IGZO (P2/m), native O interstitial, cations ordered, energetically most favourable configuration at each charge; r²SCAN (remark: not checked against measurements); relaxation volume (charge 0) 10.1 Å³; slope of the formation energy with tensile biaxial strain in the (001) plane (charge 0) -28 meV/%; slope of the formation energy with tensile strain under uniaxial stress along [100] (charge 0) -36 meV/%
monoclinic zirconia, Nb dopant on a Zr site, most stable geometry for each charge state; DD-r²SCAN (remark: not checked against measurements); relaxation volume (charge +1, Fermi level at the valence band top) -5.0 Å³; relaxation volume (charge +1, Fermi level at the conduction band bottom) -4.7 Å³; slope of the formation energy with tensile biaxial strain in the (001) plane (charge +1, Fermi level at the valence band top) 113 meV/%; slope of the formation energy with tensile strain under uniaxial stress along [100] (charge +1, Fermi level at the valence band top) 66 meV/%
IrSi (Pnma), O trapped at a vacancy of Si, O next to 2 Si and 1 Ir; r²SCAN (remark: rough, from a coarse k-mesh); relaxation volume 0.8 Å³
monoclinic hafnium oxide (P21/c), F–F defect pair (F_{O}–F_{i}), most stable geometry for each charge state; r²SCAN (remark: not checked against measurements); relaxation volume (charge -1, Fermi level at the valence band top) 4.2 Å³; relaxation volume (charge -1, Fermi level at the conduction band bottom) 3.4 Å³
gallium nitride, Mg–O defect pair (Mg_{Ga}–O_{N}), most stable geometry for each charge state; r²SCAN (remark: not checked against measurements); relaxation volume (charge 0) 2.4 Å³; slope of the formation energy with tensile biaxial strain in the (001) plane (charge 0) -59 meV/%; slope of the formation energy with tensile strain under uniaxial stress along [100] (charge 0, minimum over orientations) -20 meV/%; slope of the formation energy with tensile strain under uniaxial stress along [100] (charge 0, maximum over orientations) -19 meV/%
ZrSi2 (Cmcm), Cu on Si's site, the 4c Si site whose nearest neighbor is Si at 2.60 Å; r²SCAN; relaxation volume (216-site supercell) -1.8 Å³; distance from the defect atom to the nearest Si atom 2.52 Å; Bader charge of the Cu defect atom -0.37 e
wurtzite AlN (P63mc), Li on Al's site next to O on N's site, in its lowest form at each charge; HSE (remark: not checked against measurements); relaxation volume (charge 0) 1.8 Å³; slope of the formation energy with tensile biaxial strain in the (001) plane (charge 0) -88 meV/%; slope of the formation energy with tensile strain under uniaxial stress along [100] (charge 0, minimum over orientations) -34 meV/%; slope of the formation energy with tensile strain under uniaxial stress along [100] (charge 0, maximum over orientations) -26 meV/%
cubic diamond (carbon), Ag in an interstitial position, in the energetically most favorable arrangement on its migration route; r²SCAN (remark: this method missed its lab check); relaxation volume (charge +1, Fermi level at the valence band top) 24.4 Å³; relaxation volume (charge +1, Fermi level at the conduction band bottom) 25.2 Å³
hexagonal lanthanum oxide, Al–F defect pair (Al_{La}–F_{O}), most stable geometry for each charge state; HSE (remark: not checked against measurements); relaxation volume (charge 0) -0.7 Å³
B2 nickel monoaluminide, Pd dopant on an Al site; GGA-PBEsol (remark: not checked against measurements); relaxation volume 2.0 Å³; slope of the formation energy with tensile biaxial strain in the (001) plane -15 meV/%; slope of the formation energy with tensile strain under uniaxial stress along [100] -4 meV/%
Rh (Fm-3m), Pt on Rh's site; GGA-PBEsol (remark: this method missed its lab check); relaxation volume 1.5 Å³; slope of the formation energy with tensile biaxial strain in the (111) plane -40 meV/%; slope of the formation energy with tensile strain under uniaxial stress along [100] -11 meV/%
germanium, Si on a lattice site, most stable geometry for each charge state; HSE; relaxation volume (charge 0) -3.5 Å³; slope of the formation energy with tensile biaxial strain in the (001) plane (charge 0) 20 meV/%; slope of the formation energy with tensile strain under uniaxial stress along [110] (charge 0) 10 meV/%
theta-copper dialuminide (I4/mcm), In dopant on an Al site; GGA-PBEsol (remark: not checked against measurements); relaxation volume 7.3 Å³; slope of the formation energy with tensile biaxial strain in the (001) plane -68 meV/%; slope of the formation energy with tensile strain under uniaxial stress along [100] -22 meV/%
4H-SiC (P63mc), As on Si's site next to interstitial F, in its lowest form at each charge; DD-r²SCAN (remark: the pair may not be bound; not checked against measurements); relaxation volume (charge +2, Fermi level at the valence band top) 11.9 Å³; relaxation volume (charge +2, Fermi level at the conduction band bottom) 12.9 Å³; slope of the formation energy with tensile biaxial strain in the (001) plane (charge +2, Fermi level at the valence band top) -181 meV/%; slope of the formation energy with tensile strain under uniaxial stress along [100] (charge +2, Fermi level at the valence band top, minimum over orientations) -73 meV/%; slope of the formation energy with tensile strain under uniaxial stress along [100] (charge +2, Fermi level at the valence band top, maximum over orientations) -70 meV/%
alpha-quartz SiO2 (P3221), Hg on Si's site, in its lowest form at each charge; r²SCAN (remark: not checked against measurements); relaxation volume (charge -2, Fermi level at the valence band top) 23.1 Å³; relaxation volume (charge -2, Fermi level at the conduction band bottom) -6.7 Å³; slope of the formation energy with tensile biaxial strain in the (001) plane (charge -2, Fermi level at the valence band top) -107 meV/%; slope of the formation energy with tensile strain under uniaxial stress along [100] (charge -2, Fermi level at the valence band top, minimum over orientations) -72 meV/%; slope of the formation energy with tensile strain under uniaxial stress along [100] (charge -2, Fermi level at the valence band top, maximum over orientations) -3 meV/%
sapphire (alumina), Cu in an interstitial position, in the energetically most favorable arrangement on its migration route; r²SCAN (remark: not checked against measurements); relaxation volume (charge +1, Fermi level at the valence band top) 11.0 Å³; relaxation volume (charge +1, Fermi level at the conduction band bottom) 18.9 Å³